We ran HSE06 hybrid DFT on MgLa$_{2}$N$_{2}$ (magnesium lanthanum nitride) [I4/mmm] (remark: doubtful: it includes the strain energy of another functional's geometry) and found that its E$_{form}$ is -1.0 eV/atom. When Ba$_{3}$HfTiSnO$_{9}$ [P3m1] is calculated with DFT (PBEsol), the E$_{form}$ is -3.0 eV/atom. When Mg2SnGeS6 [R3] is calculated with HSE06 hybrid DFT, the E$_{form}$ is -0.8 eV/atom. When Zn$_{5}$NiV$_{4}$O$_{16}$ (zinc nickel vanadium oxide) [C2/m] is calculated with DFT (PBEsol), the E$_{form}$ is -1.9 eV/atom. When CaPb2TeO6 [C2/m] is calculated with HSE06 hybrid DFT, the E$_{form}$ is -1.5 eV/atom. We ran optB88-vdW on YAl$_{2}$GaN$_{4}$ (yttrium aluminum gallium nitride) [Pmm2] (remark: doubtful: it includes the strain energy of another functional's geometry) and found that its E$_{form}$ is -1.3 eV/atom. We ran DFT (PBEsol) on the Mn-Fe-Co-Ni compound Mn$_{2}$FeCoNi$_{8}$ [Fmmm] (remark: not the ground state) and found that its E$_{form}$ is 0.0 eV/atom. When SrMgPd2 [R-3m] is calculated with r2SCAN+SOC, the E$_{form}$ is -0.6 eV/atom. When In$_{3}$BPSb$_{3}$ [R3m] is calculated with SG4, the E$_{form}$ is 0.3 eV/atom. We ran PET-MAD-S 1.6+D3(BJ) (machine-learned potential) on NaIF$_{2}$ [P6$_{3}$/mmc] and found that its E$_{form}$ is -2.0 eV/atom. We ran rVV10 on MgBe$_{4}$S$_{2}$Se$_{3}$ [Imm2] and found that its E$_{form}$ is -1.0 eV/atom. When MgCd3S3Se [Pm] is calculated with optB88-vdW (remark: doubtful: it includes the strain energy of another functional's geometry), the E$_{form}$ is -0.9 eV/atom. When Cd5HgSSe5 [R3] is calculated with r2SCAN meta-GGA, the E$_{form}$ is -0.7 eV/atom. We ran RPA@r2SCAN on the Hf-Rh-Ni compound HfRh$_{2}$Ni [P4/mmm] and found that its E$_{form}$ is -0.7 eV/atom. When Sc2Mn3Fe [R-3m] is calculated with DFT (PBEsol), the E$_{form}$ is -0.2 eV/atom. When Sc3In3Ga2N8 [P2/m] is calculated with r2SCAN+D3(BJ)+SOC, the E$_{form}$ is -0.8 eV/atom.